1. O(ads) on Mo(110) with an existing PF<sub>3</sub> coverage of 3.6 nm⁻², 1.12 nm² cell: RPBE//rev-vdW-DF2 (remark: the same calculation in rev-vdW-DF2 missed its lab check on clean surfaces) E<sub>f</sub> (vs. H<sub>2</sub>O(g), H<sub>2</sub>(g)) -1.46 eV, coverage-induced change in adsorption energy from the clean surface (positive if weaker) -0.06 eV
2. In-Zn-O in the amorphous phase (In:Zn at. ratio 1:3), Zn atom (bonded to 3 O and 1 H; to 4 O without the defect; 1.94 Å from the defect) at an O vacancy holding two H (charge +2; as one H on metal and a hydroxyl; the missing O was bonded to 1 In and 3 Zn; nearest metals In at 1.9 Å, Zn at 2.2 Å, Zn at 2.2 Å, Zn at 2.3 Å and In at 3.3 Å): r2SCAN (remark: such values missed their lab check; a learned potential made the glass) ⁶⁷Zn C_Q 34.0 MHz, electric field gradient asymmetry parameter 0.20
3. trigonal Ta<sub>2</sub>C [P-3m1, No. 164], Rh in solid solution, rich limits set by the pure elements or spontaneous vacancies, ignoring other compounds: PBEsol on r2SCAN geometries (remark: not checked against measurements) Ta-rich equilibrium activation enthalpy of interstitial diffusion, with its most stable site as the zero of energy 6.63 eV, C-rich equilibrium activation enthalpy of interstitial diffusion, with its most stable site as the zero of energy 7.63 eV
4. hydrogen interstitial (H_i) in a-In-Ga-Zn-O with In:Ga:Zn = 1:4:1, 174-atom sample no. 5: r2SCAN + transition-state theory (remark: a learned potential made the glass; not checked against measurements) ratio of proton to deuteron diffusivity at 100 °C 1.8, ratio of proton to deuteron diffusivity at 200 °C 1.5
5. rhombohedral BaTiO<sub>3</sub>, Ce<sub>Ti</sub> center, with the pure elements as reservoirs: rev-vdW-DF2 with HSE06 band edges (remark: not checked against measurements) formation energy for E<sub>F</sub> in the middle of the band gap 0.66 eV, favoured charge state with the Fermi energy at the middle of the band gap 0.00 e
6. monoclinic ZrO<sub>2</sub>, Cd<sub>Zr</sub> center, charge -1, spin 1/2, about C1 symmetry, nucleus: O with 2 Zr at 1.99 to 2.06 Å and 1 Cd at 2.16 Å, 2.77 Å from the atom with the most spin: r2SCAN on HSE06 geometries (remark: this charge is never the stable one; in a test radical the isotropic part was over 25% off the all-electron value) isotropic hyperfine interaction with the oxygen-17 nucleus -12.6 MHz, A<sub>dip</sub>(¹⁷O) (A∥ = A<sub>iso</sub> + 2A_dip) -7.51 MHz
7. first transition state in the aqueous cleavage of the Zn-O bond of Zn(OH)(H2O)2-OSn(OH)3 (a cluster model of an oxide of In, Ga, Zn or Sn, such as IGZO or ITO) by HF with H3O⁺, 3 further explicit waters, etchant at 1 mol/L, its parts already together, a path on which the metal first binds the new group; at this point: Zn-F forms: B3LYP-D4/C-PCM imaginary-mode frequency ν<sub>i</sub> (magnitude) 91 cm⁻¹, bond angle between the attacking and departing groups 84 deg
8. cubic Y2O3 [Ia-3], Si on Y's site next to Si on Y's site, charge +1, spin 1/2, on the Y site with 6 O at a mean 2.28 Å and the Y site with 6 O at a mean 2.28 Å, about C1 symmetry, nucleus: Y with 6 O at 2.17 to 2.56 Å, with the most spin: DD-PBE0 on HSE06 geometries (remark: hardly checked against measurements for such a metal; this charge is never the stable one; the orbital term is left out, and may be large; the isotropic part lacks core polarization) ⁸⁹Y isotropic hyperfine coupling constant -106 MHz, ⁸⁹Y dipolar hyperfine coupling constant T (A∥ = A<sub>iso</sub> + 2T) -3.23 MHz
9. polar o-ZrO<sub>2</sub> with 6.25% of the cations replaced by Ce, (001) film at +3% biaxial strain, one quasi-random Zr30Ce2O64 cell, uniform polarization reversal with oxygen crossing the cation planes, through Pbcm: r2SCAN (remark: not checked against measurements) ferroelectric switching barrier 169.0 meV per formula unit, energy of the switched state relative to the initial state, with the dopant sites unchanged -0.1 meV per formula unit, switched charge density along c divided by two (P<sub>s</sub>) 77.9 μC cm⁻²
10. 4H-SiC [P6<sub>3</sub>mc, No. 186], P<sub>Si</sub>–F<sub>i</sub> pair, 4H polytype, charge +1, spin 1/2, on the quasi-cubic site of Si, about C1 symmetry, nucleus: F with 1 Si at 1.64 Å, part of the defect, 2.02 Å from the atom with the most spin: PBEsol on HSE06 geometries (remark: this charge is never the stable one; in a test radical the isotropic part was over 25% off the all-electron value) ¹⁹F isotropic hyperfine interaction A<sub>iso</sub> 645 MHz, ¹⁹F axial hyperfine parameter (A∥ − a<sub>iso</sub>)/2 154 MHz
11. tetragonal IrO<sub>2</sub> [P4<sub>2</sub>/mnm, No. 136], Pt<sub>O</sub> center, rich limits set by the pure elements or spontaneous vacancies, ignoring other compounds: PBEsol on r2SCAN geometries (remark: not checked against measurements) defect formation energy of dissolved Pt, Ir-rich chemical potentials, bulk Pt reference 5.54 eV, defect formation energy of dissolved Pt, O-rich chemical potentials, bulk Pt reference 6.87 eV
12. P42/nmc HfO<sub>2</sub> containing 3.12 cation% Ca, compensating O vacancies on 1.56% and further uncompensated O vacancies on 1.56% of the O sites, stress-free, one quasi-random Hf31CaO62 cell: HSE06 (remark: the same calculation in r2SCAN+rVV10 missed its lab check; the tetragonal cell is distorted, and is tetragonal only on average) mean static dielectric constant at fixed strain 33.3, smallest principal component of the clamped static dielectric tensor 21.9, intermediate principal static dielectric constant (strain-clamped) 35.2, highest principal static relative permittivity at constant strain 42.9
13. wurtzite BeO [P6<sub>3</sub>mc, No. 186], Pd<sub>i</sub> center: r2SCAN with HSE06 band edges (remark: a lower state may be missing; less sure for a partly filled d or f shell; an unsure finite-size correction; the host's gap may be too narrow) (4+/3+) CTL above the VBM 1.16 eV, (4+/3+) CTL below the CBM 8.41 eV, (3+/2+) CTL above the VBM 1.64 eV, (3+/2+) CTL below the CBM 7.92 eV, (2+/1+) CTL above the VBM 2.80 eV, (2+/1+) CTL below the CBM 6.76 eV
14. gas-phase dissociative ionization e⁻ + SeH(hmds) → Se(hmds) + H⁺ + 2 e⁻, hmds: bis(trimethylsilyl)amido: r2SCAN-D4//ωB97X-D3(BJ) (remark: not checked against measurements) thermochemical threshold at 0 K 16.33 eV
15. HF adsorbed on (112)-oriented, Si-terminated tetragonal WSi<sub>2</sub> after prior adsorption of 12.1 F atoms/nm², 1.24 nm² cell: optB88-vdW//rev-vdW-DF2 (remark: the same calculation in rev-vdW-DF2 missed its lab check on clean surfaces; the surface itself rearranges; an adsorbed state may be short-lived; the layer has a lower arrangement that the search missed; the search may have missed a lower arrangement of the layer; may include a further rebuilding of the surface) adsorption energy ΔE<sub>ads</sub> (exothermic negative) -0.36 eV, coverage-induced change in adsorption energy from the clean surface (positive if weaker) -0.09 eV
16. beta-Ga2O3 [C2/m], S on O's site next to a vacancy of O, on the O site with 3 Ga neighbours at a mean 1.91 Å and the O site with 3 Ga neighbours at a mean 1.91 Å, net spin 0 μB at charge +2 and 1 μB at charge +1, in a metastable form at charge +2: r2SCAN (remark: one charge is never the lowest (negative U); one vibration describes it poorly; the host also self-traps holes; from an extrapolated curve; such barriers missed their lab check, and real ones can be far lower) Marcus barrier for hole capture in charge state +1 0.10 eV
17. single aluminum adatom on Al(111) under a 3% biaxial tensile strain: transition-state theory on RPBE with r2SCAN+rVV10's prefactor (remark: not checked against measurements; only a scale, as the barrier is under 3 kT) k<sub>hop</sub> per path along the easiest direction (T = 25 °C) 4.8e+11 s⁻¹, k<sub>hop</sub> per path along the easiest direction (T = 100 °C) 7.3e+11 s⁻¹, k<sub>hop</sub> per path along the easiest direction (T = 250 °C) 1.2e+12 s⁻¹, k<sub>hop</sub> per path along the easiest direction (T = 400 °C) 1.6e+12 s⁻¹
18. Al(dmap)(CH3)2 adsorbed on Al-terminated Ni2Al3(10-11), dmap: 1-dimethylamino-2-propoxide: optB88-vdW//rev-vdW-DF2 (remark: the same calculation in rev-vdW-DF2 missed its lab check on binding energies) harmonic Gibbs free energy of adsorption at 10 Pa and 200 °C -0.25 eV, harmonic Gibbs free energy of adsorption at 10 Pa and 300 °C 0.03 eV, harmonic Gibbs free energy of adsorption at 10 Pa and 400 °C 0.32 eV
19. bare iridium (111) substrate, band of the antisymmetric deformation of CH3 bonded to C (2 modes per cell) at the reacting site before the step Et* + H* → C2H6 (earlier: C2H6 dissociates at a bond to H), 1.0 nm² cell: rev-vdW-DF2 (remark: not checked against measurements) infrared intensity per cell for polarization perpendicular to the surface 2.6 km/mol
20. adsorbate-free W(110) surface, ordered monolayer of the phosphonic acid C18H39O3P (R-PO(OH)2 → RPO3H* + ½ H2, R = octadecyl), 4.72 molecules per nm², 1 per cell: rev-vdW-DF2 number of tail bonds in the gauche conformation 0 per cell, mean number of adsorbate–substrate bonds 3 per molecule, average length of the bonds between the molecule's oxygen and surface tungsten 2.27 angstrom
21. OH-terminated α-cristobalite SiO<sub>2</sub>(101) with 4.9 single Si-OH groups per nm², band of the rock of CH2 bonded to two C (mixed with the Si-O stretch of OH bonded to Ir and Si; bend of CH bonded to two C and Ir; the 2nd highest in wavenumber of 5 such; one mode per cell) at the reacting site after the step O-H* + Ir(EtCp)(cod) → O-Ir(cod)* + EtCpH (cod = 1,5-cyclooctadiene), 1.6 nm² cell: r2SCAN+rVV10 (remark: not checked against measurements; the product may have lower forms) infrared intensity per cell for polarization perpendicular to the surface 31 km/mol
22. cubic In<sub>2</sub>O<sub>3</sub>, Ga<sub>In</sub>–Mg<sub>In</sub> pair, charge 0, spin 1/2, on the In site with 6 O at a mean 2.18 Å and the In site with 6 O at a mean 2.19 Å, about C1 symmetry, nucleus: In with 5 O at 2.11 to 2.20 Å, 2.57 Å from the atom with the most spin: HSE06 (remark: a lower, rearranged state exists; the isotropic part lacks core polarization) isotropic hyperfine coupling constant a<sub>iso</sub> for ¹¹⁵In -197 MHz, ¹¹⁵In anisotropic HF coupling A<sub>aniso</sub> (A∥ = A<sub>iso</sub> + 2A_aniso) 1.53 MHz
23. the gas-phase protolysis SiH(CH3)(OH)2 + H2O → SiH(OH)3 + CH4: transition-state theory with Eckart tunneling on PW6B95-D3(BJ)//ωB97X-D3(BJ) (remark: the same calculation in ωB97M-V missed its lab check on rates) log10(k<sub>∞</sub>/cm³ molecule⁻¹ s⁻¹) at 100 °C -35.7, log10(k<sub>∞</sub>/cm³ molecule⁻¹ s⁻¹) at 200 °C -31.4, log10(k<sub>∞</sub>/cm³ molecule⁻¹ s⁻¹) at 300 °C -28.5, log10(k<sub>∞</sub>/cm³ molecule⁻¹ s⁻¹) at 400 °C -26.4
24. amorphous mixed oxide of indium, gallium and zinc in the atomic proportions 4:1:1, O atom (bonded to 1 In, 1 Ga and 2 Zn; 3.61 Å from the defect) at interstitial H (charge +1; as a hydroxyl; nearest metals Zn at 2.4 Å, Zn at 2.5 Å, In at 2.6 Å, Ga at 2.6 Å and Ga at 2.8 Å): r2SCAN (remark: not checked against measurements; a learned potential made the glass; without the cell's charged background, about 0.2 eV higher per unit of positive charge; with the core hole its sign may differ) initial-state O 1s core-level shift (CLS) from the mean O binding energy in the defect-free film 0.39 eV, ΔE<sub>B</sub>(O 1s, initial state) with respect to the same site in the defect-free cell 0.12 eV